Simulation summary

crystal & symmetry & method & lattice constant a [Å] & density [g/cm³] & mean distance to the nearest neighbour [Å] & shortest distance from Bi to its first shell of neighbours [Å] & longest distance from Bi to its first shell of neighbours [Å] \\
\hline
rubidium bismuth oxide RbBiO3 & Pm-3m & PBEsol & 4.264 & 7.335 & 2.309 & 2.132 & 2.132 \\